First-principles data

r²SCAN+rVV10 run on LiSr3AlSb2Se2 [R3m] finished: calculated direct band gap = 0.55 eV
r2SCAN meta-GGA run on Pr2TcO5 [I4/m] (remark: 4f moments left out) finished: net magnetic moment μ = 0.00 μB/atom
r2SCAN meta-GGA run on Ti2ZrGeSi5(010) surface [Cmcm] (remark: on (010), next to Ge and Zr) finished: H2 dissociation barrier starting from the gas-phase molecule at the r2SCAN level = 0.86 eV, transition-state energy E_TS for dissociative adsorption of H2 (r²SCAN) = 0.86 eV
r²SCAN+rVV10 run on Tb4As2Se3 [Cm] finished: cell volume per atom = 27.0 Å^3/atom
the study of a defect in HSE06 (with r²SCAN's lattice and size correction) run on AlCuSi2As4 [I-4], H_i finished: HSE06 trap depth of the deepest defect level, relative to the nearest band edge = 0.68 eV
r2SCAN meta-GGA run on hafnium lead oxide (Hf4PbO2) [P63/mmc] finished: density = 13.71 g/cc, signed distance to the hull of all other phases (positive above) = 258 meV per atom, cohesive energy of the solid = 6.29 eV atom⁻¹, DOS(E_F) = 0.26 per eV per atom
learned potential, on a structure that it relaxed and DFT didn't run on V4SiSb2 [I4/mcm], (110) surface, slab: large finished: E_ads(O) from an ML potential on its own relaxed geometry without DFT relaxation = -1.53 eV
r²SCAN+rVV10 run on KSr4GaAs2Te3 [P42/m], (130) surface finished: surface formation energy = 0.49 J/m^2
the study of adsorption in BEEF-vdW (on RPBE's structures) run on Mg5Pd2Pt4Hg [P4/mmm], (001) surface finished: Bayesian error estimate σ for the adsorption energy of hydrogen (BEEF-vdW) = 0.12 eV
r²SCAN+rVV10 run on V2O5 [C2/m] finished: self-trapped hole level depth = 1.04 eV, STH binding energy = 0.32 eV
r²SCAN+rVV10 run on RhAlBr2Cl4 [C2/c] finished: bulk modulus K = 24 GPa
r²SCAN+rVV10 run on K-Ba-Pt-Bi compound KBaPtBi [Ama2] finished: ΔE_f = -0.66 eV atom⁻¹
r2SCAN meta-GGA run on yttrium indium oxide (YIn2O2) [R-3m] finished: cell volume per atom = 20.2 Å^3/atom
r2SCAN meta-GGA run on GdKOF2(100) surface [Pnma] finished: surface formation energy = 0.52 J/m^2
r2SCAN meta-GGA run on tantalum vanadium sulfide (Ta2V3S8) [C2/m] finished: density = 5.41 g/cc, signed distance to the hull of all other phases (positive above) = 20 meV per atom, cohesive energy of the solid = 5.37 eV atom⁻¹
DFT (PBEsol) run on La11Cr4ThN20 [P4] finished: shear modulus = 74 GPa, Young modulus = 189 GPa